Simulation summary

single H atom on free-standing single-layer 1H-MoS2 with a monovacancy in the upper S plane
functional: RPBE-D3(0) on r2SCAN+rVV10 geometries
remark: r2SCAN+rVV10 missed the one such barrier measured; partly strain, at r2SCAN+rVV10's lattice constant
barrier to pass through the sheet from where it lands (from above): 2.00 eV
barrier to pass through the sheet from where it lands (from below): 0.71 eV
energy relative to the free atom (at the transition state for passing through): -0.50 eV
energy relative to ½ H2 (at the transition state for passing through): 1.78 eV
energy relative to an adatom on the pristine sheet (at the transition state for passing through): 0.18 eV

HfO2 (Pca21), Ti on Hf's site next to Zr on Hf's site, charge +1, spin 1/2, about C1 symmetry, nucleus: Ti with 7 O at 1.88 to 2.27 Å, part of the defect, 2.15 Å from the atom with the most spin
functional: PBEsol on HSE06 geometries
remark: not checked against measurements; a lower, rearranged state exists; the electron may be partly the host's own
quadrupole coupling eQVzz/h of ⁴⁷Ti: 30.3 MHz

diamond(100)-(2×1), with one H on each dimer atom, after replacing 11.9 H per nm² by Cl, reaction H(surface) + HCl(g) → Cl(surface) + H2(g), 1.01 nm² cell
functional: HSE06//r2SCAN+rVV10
remark: r2SCAN+rVV10 missed its lab check on metals
mean reaction energy (from zero up to this coverage): 1.81 eV
mean reaction energy (from 7.9 per nm² up to this coverage): 3.35 eV

nitrided SiO2 on the (0001) and (000-1) faces of 4H-SiC, Si atom (bonded to 3 O at 1.61 to 1.63 Å and 1 Si at 2.46 Å; 1.5 Å from the defect's centre; 3.6 Å into the amorphous SiO2 from the interface at the C face (000-1) of 4H-SiC) at an O vacancy (charge 0; 2.3 Å into the amorphous SiO2 from the interface at the C face (000-1) of 4H-SiC) in a stack
functional: r2SCAN ΔSCF on HSE06 geometries
remark: atoms' shifts narrowly missed their lab check; one small model of the interface; the frozen core made Si's shifts 12% too large in test molecules; includes this model's interface dipole
core-level Si 2p binding-energy shift (relative to the mean line inside the 4H-SiC without the defect): 1.71 eV

In dangling bond with two As and one O back bonds near the interface between HfO2 and In-terminated InAs(001), 0.3 Å into the InAs from interface 1, the upper cation-terminated (001) face of InAs against HfO2, total charge 0, reaction: In• + HCl → In-Cl + H
functional: r2SCAN
remark: one path at one site in one model; the released atom ends up bonded, not free; the start is hardly a minimum; only H's modes are counted, with one too many at the saddle; not checked against measurements
zero-point correction to the forward barrier (with hydrogen): -0.024 eV
zero-point correction to the forward barrier (with deuterium): -0.017 eV
zero-point correction to the reverse barrier (with hydrogen): -0.078 eV
zero-point correction to the reverse barrier (with deuterium): -0.055 eV
zero-point correction to the reaction energy (with hydrogen): 0.055 eV
zero-point correction to the reaction energy (with deuterium): 0.039 eV

the reaction Hf(NH2)Br2* → Hf(HBr)(NH)Br* on Hf/N-terminated HfN(100)
functional: harmonic transition-state theory on r2SCAN+rVV10//rev-vdW-DF2
remark: the same calculation in rev-vdW-DF2 missed its lab check on barriers; the path's real top is probably higher; probably too high; only an estimate, as no saddle converged
log10 of the forward rate constant in s⁻¹ (200 °C): -10.6
log10 of the forward rate constant in s⁻¹ (300 °C): -6.2
log10 of the forward rate constant in s⁻¹ (400 °C): -3.0
log10 of the backward rate constant in s⁻¹ (300 °C): 13.0

diamond-cubic germanium, interstitial P (P_i), charge -1, no free-carrier scattering, 1e20 defects/cm³
functional: PBEsol (partly with r2SCAN force constants) + T-matrix and Boltzmann transport
remark: the same calculation in r2SCAN missed its lab check on dopants that give free carriers; rough, as its electronic state depends on the k-points; the host's gap nearly or wholly closes in this functional; rough, as an atom is too loosely held to be harmonic; sensitive to a small gap between the defect's levels
mean phonon-defect scattering rate from the force-constant change alone (0.5 THz): 0.34 ns⁻¹
mean phonon-defect scattering rate from the force-constant change alone (1 THz): 51 ns⁻¹
mean phonon-defect scattering rate from the force-constant change alone (1.5 THz): 80 ns⁻¹
mean phonon-defect scattering rate from the force-constant change alone (2 THz): 89 ns⁻¹
mean phonon-defect scattering rate from the force-constant change alone (3 THz): 91 ns⁻¹
mean phonon-defect scattering rate from the force-constant change alone (4 THz): 14 ns⁻¹

cyclo[CH(SiCl3)CHCHCHCH]* → (Cp)* + SiCl3* on the Si/Ti-terminated C54-TiSi2(131) surface (axes a < b < c)
functional: r2SCAN+rVV10//rev-vdW-DF2
remark: the same calculation in rev-vdW-DF2 missed its lab check
activation barrier from the adsorbed reactant: 0.56 eV
energy of the transition state relative to the gas-phase reactant: -1.35 eV

the reaction Al(CH3)3* → Al(CH3)2* + CH3* on Al/Rh-terminated RhAl(110) precovered with 3.0 PF3 per nm², 1.01 nm² cell
functional: RPBE//rev-vdW-DF2
remark: a bond is so stretched that an adsorbate may be little more than its pieces; an adsorbed state may be short-lived; the reactant is unbound in this method, so this means little
activation barrier from the adsorbed reactant: 0.07 eV

the reaction 5 Mo(N(CH3)2)4(g) + 3 SiH3CH3(g) → Mo5Si3(s) + 20 CH3NCH2(g) + 13 H2(g) + 3 CH4(g)
functional: rev-vdW-DF2
remark: this method missed its lab check, putting depositions too far uphill
electronic reaction energy: 11.74 eV
reaction free energy with each gas at 1 bar (200 °C): -10.42 eV
reaction free energy with each gas at 1 bar (300 °C): -14.34 eV
reaction free energy with each gas at 1 bar (400 °C): -18.29 eV

diamond cubic silicon (Fd-3m), Ag substitutional (Ag_Si), charge +1, spin 1, about Cs symmetry, nucleus: Si with 4 Si at 2.35 to 2.38 Å, 6.75 Å from the atom with the most spin, mean of 2 alike
functional: HSE06
remark: the ground state is unsure
net spin on the atom (in its Voronoi cell): 0.022 electrons
net s spin on the atom (in its PAW sphere): 0.002 electrons
net p spin on the atom (in its PAW sphere): 0.009 electrons
net d spin on the atom (in its PAW sphere): 0.001 electrons

aqueous conversion of [Sc(C2H7O7P2)(H2O)6]²⁺ (square antiprismatic, singlet, ligand bound by 2 phosphoryl O, protonated at alcohol O and phosphoryl O ×3) to [Sc(C2H7O7P2)(H2O)7]²⁺ (square antiprismatic, singlet, ligand bound by 1 phosphoryl O, protonated at alcohol O and phosphoryl O ×3), balanced by liquid water; ligand, in any protonation state: 1-hydroxyethane-1,1-diphosphonate
functional: r2SCAN-D4/SMD//B3LYP-D4 with no outer waters
remark: not checked against measurements
standard Gibbs energy change at 25 °C: 15.6 kJ/mol

MFM capacitor at V = 0 (film: Pca21 ZrO2 (111), both electrodes: Ru (0001)), 6 cation planes thick, hcp Ru strained to fit the film, abrupt single-domain model, polarization counted from cubic fluorite, polarized from bottom to top, with one O vacancy just under cation plane 2 from the bottom (by its place in the cubic fluorite), on a site that is threefold in the bulk, one per 46 Å², neutral cell
functional: RPBE on r2SCAN+rVV10 geometries
remark: not checked against measurements; includes a local reversal of the film's polarization; the defect may be spread over several sites; includes a slide or shear of the stack
vacancy formation energy (relative to O2 at 0 K, uncorrected): 4.13 eV

the reaction NiCl* → Ni* + Cl* on Ni-terminated δ-Ni2Si(100) (axes b < a < c) precovered with 15.3 Si per nm², 1.05 nm² cell
functional: harmonic transition-state theory on RPBE//rev-vdW-DF2
remark: the barrier may be far too high, as the path may not begin at the reactant's lowest pose
log10 of the backward rate constant in s⁻¹ (300 °C, per site at unit coverages): 5.0

hexagonal lanthanum oxide, Si-for-La substitution (Si_La), net spin 1 μB at charge 0 and 0 μB at charge -1, in a metastable form at charge 0
functional: HSE06
remark: one charge is never the lowest (negative U)
transition level above valence band (0/-1): 3.59 eV
transition level below conduction band (0/-1): 1.65 eV

the transition state of the gas-phase protolysis Ti(CH3)Cl3 + H2O2 → Ti(OOH)Cl3 + CH4, singlet path
functional: ωB97X-D3(BJ)
magnitude of the imaginary frequency: 1094 cm-1
Ti-H distance (additional bond between the two reactants): 1.99 Å
Ti-H Mayer bond order (additional bond between the two reactants): 0.14
total Hirshfeld charge on the first reactant's atoms: -0.13 e

unsupported 2-cation-layer Hf0.5Zr0.5O2 (001) slab cleaved from the tetragonal P42/nmc phase, indexed on a 3.6 × 3.6 × 5.2 Å cell, Hf and Zr in alternate planes, with 2 H2O taken up on each face per 26 Å² cell
functional: LDA on r2SCAN+rVV10 geometries
remark: not checked against measurements; it may have no barrier to the lower form; only metastable
energy relative to the bulk monoclinic (P21/c) phase and free H2O at 0 K: -305.2 meV per cation

zinc-blende GaAs (F-43m), Pd on Ga's site, charge -1, spin 1, about C3v symmetry, nucleus: Pd with 4 As at 2.44 to 2.46 Å, part of the defect and with the most spin
functional: DD-PBE0 on HSE06 geometries
remark: the ground state is unsure; sensitive to the k-mesh
net spin on the atom (in its Voronoi cell): 0.634 electrons

the reaction SiHCH3* → CH3* + SiH* on Co/Si-terminated CoSi2(110)
functional: harmonic transition-state theory on r2SCAN+rVV10//rev-vdW-DF2
remark: the same calculation in rev-vdW-DF2 missed its lab check on barriers
log10 of the forward rate constant in s⁻¹ (200 °C): 1.6
log10 of the forward rate constant in s⁻¹ (300 °C): 3.5
log10 of the forward rate constant in s⁻¹ (400 °C): 4.9
log10 of the backward rate constant in s⁻¹ (300 °C, per site at unit coverages): 2.5

the reaction Ni(Me-amd)2* → Ni(CH3NC(CH3)NCH2)(Me-amd)* + H* on Al/Ni-terminated NiAl(110) precovered with 5.5 C2H5 per nm², 1.64 nm² cell, Me-amd: N,N'-dimethylacetamidinate
functional: r2SCAN+rVV10//rev-vdW-DF2
remark: the same calculation in rev-vdW-DF2 missed its lab check on clean surfaces' barriers; the layer rearranges into a lower form than its reference; the barrier may be far too high, as the path may not begin at the reactant's lowest pose; counts from the reactant's rearranged layer; the top may be too high, as its layer is in a higher form than the reactant's; the search may have missed a lower arrangement of the layer; getting through the layer probably has a higher barrier
activation barrier from the adsorbed reactant: 1.51 eV

polar orthorhombic (Pca21) HfO2 with Ce on 12.5% of the cation sites, (001) film at -2% biaxial strain, one quasi-random Hf28Ce4O64 cell, single domain, axis 1 the long one and 3 along the polarization as counted from fluorite
functional: PBEsol
remark: not checked against measurements
piezoelectric constant d33,f of a clamped film (along its normal): -2.01 pm/V

reaction Cu(hfac)(cod)(g) + Al(CH3)3(g) → Cu(s) + Al(hfac)(CH3)2(g) + cod(g) + CH3(g), cod: 1,5-cyclooctadiene, hfac: hexafluoroacetylacetonate
functional: ωB97M-V with measured sublimation enthalpies
remark: this method missed its lab check
reaction enthalpy at 298 K: -0.28 eV

amorphous InZnO_x (In/Zn = 2/1), In atom (bonded to 4 O at 2.04 to 2.07 Å), defect-free, quenched sample 3
functional: r2SCAN with semicore states
remark: such values missed their lab check, which had only other elements; a learned potential made the glass
quadrupole coupling C_Q of ¹¹⁵In: 348 MHz

HfO2 on Si(001), Si dangling bond (backed by two Si and one O) with P in place of the Si (charge 0; 0.4 Å into the Si from the interface; nearest its centre are P at 0.0 Å, O at 1.7 Å and Si at 2.3 Å) in a stack
functional: PBEsol on HSE06 geometries
remark: atoms' shifts narrowly missed their lab check; one small model of the interface
initial-state O 1s binding-energy shift caused by the defect (one atom 3.7 Å from the defect's centre): -0.01 eV
initial-state Si 2p binding-energy shift caused by the defect (one atom 3.8 Å from the defect's centre, the lower in value of 2 sorts there): -0.03 eV
initial-state Si 2p binding-energy shift caused by the defect (one atom 3.8 Å from the defect's centre, the higher in value of 2 sorts there): 0.03 eV
initial-state Si 2p binding-energy shift caused by the defect (one atom 3.9 Å from the defect's centre): -0.01 eV
initial-state O 1s binding-energy shift caused by the defect (one atom 4.0 Å from the defect's centre): 0.00 eV
initial-state Si 2p binding-energy shift caused by the defect (mean over 2 atoms 4.0 Å from the defect's centre): 0.04 eV

MoSi2 (C11b), (112)[1-10] symmetric tilt GB, Zn on Mo site, one solute atom per 0.82 nm²
functional: PBEsol
remark: not checked against measurements
segregation energy from a substitutional site in bulk MoSi2 (negative if bound) (most stable site): -0.79 eV

cubic boron arsenide (F-43m), migration of the Ta interstitial, path: the lowest for long-range travel, charge 0
functional: HSE06
remark: a rival form or path lies close; not checked against measurements
lowest principal value of the saddle's elastic dipole less the ground state's orientation average (positive if it expands the crystal): -9.4 eV
middle principal value of the saddle's elastic dipole less the ground state's orientation average (positive if it expands the crystal): -1.8 eV
highest principal value of the saddle's elastic dipole less the ground state's orientation average (positive if it expands the crystal): 32.3 eV

one scandium atom on an unsupported 1T-PtS2 monolayer with two sulfur vacancies, one on each side, at the closest possible distance
functional: r2SCAN+rVV10
remark: not checked against measurements; the empty opening is metastable; a trap on the path costs more to leave; leaving the opening costs more
barrier to pass through the sheet from where it lands: 0.37 eV

MgO (Fm-3m), Li on Mg's site next to N on O's site, charge +3, Cs symmetry, local vibrational mode: the 3rd highest of 3, shared by the defect's Li and N
functional: PBEsol at r2SCAN's lattice
remark: its lab check passed, but had no case like this
harmonic wavenumber: 747 cm-1

In-Ga-Zn oxide (amorphous, 3:2:1 metal atomic ratio), H atom (neighbours Ga at 1.58 Å (which has 3 O), In at 2.22 Å (5 O); nearest O at 2.62 and 2.65 Å; H at 2.17 Å) at an O vacancy holding two H (charge 0; as two H on metals; the missing O was bonded to 2 In and 1 Ga; nearest metals Ga at 2.0 Å, In at 2.0 Å, In at 2.2 Å, Ga at 3.2 Å and Ga at 3.4 Å)
functional: r2SCAN
remark: such values missed their lab check, which had only other elements; a learned potential made the glass
quadrupole coupling C_Q of ²H: 0.066 MHz
field-gradient asymmetry η: 0.26

added helium atom in amorphous Ta36Si14N50, in one cell, at the highest saddle of the easiest endless path, with nearby atoms Si 1.85, N 1.93, N 2.03, Si 2.11, Ta 2.63, Ta 2.69 Å away
functional: r2SCAN
remark: a learned potential made the glass
imaginary vibrational frequency of He in the fixed host (lowest of three modes): 206 cm⁻¹
vibrational frequency of He in the fixed host (middle of three modes): 706 cm⁻¹
vibrational frequency of He in the fixed host (highest of three modes): 936 cm⁻¹

InGaZnO4 (amorphous, low density, 5.24 g/cm³), O atom (neighbours Ga at 1.89 Å (which has 4 O), In at 2.25 Å (5 O), In at 2.29 Å (5 O), In at 2.36 Å (5 O); 2.66 Å from the defect) at an O vacancy (charge +2; the missing O was bonded to 1 In, 1 Ga and 1 Zn; nearest metals In at 2.2 Å, Zn at 2.7 Å, Ga at 2.8 Å, Zn at 3.0 Å and Zn at 3.2 Å)
functional: LAK with a full core hole on r2SCAN geometries
remark: such values missed their lab check; a learned potential made the glass
shift of the onset of the O K-edge absorption (relative to the same atom without the defect): -0.47 eV
shift of the centroid of the O K-edge absorption (relative to the same atom without the defect): -0.06 eV

gaseous ZnMe2, name: dimethylzinc
functional: binary-encounter-Bethe (BEB) theory on Hartree-Fock orbitals with an ωB97M-V threshold
remark: this method missed its lab check
peak total electron-impact ionization cross section: 9.07 Å²